Simulation summary

[HSE06-D3(BJ) on r2SCAN+rVV10 geometries] bilayer of GaSe-type Ga2SSe (S-Ga-Ga-Se from the bottom) on H-MoTe2 in AbA CbbC stacking, sites lettered from the bottom, anions in capitals, strained to a common lattice (remark: not checked against measurements; sensitive to the layer spacing, which this method didn't relax): energy relative to AbA BaaB stacking = 10.99 meV per unit cell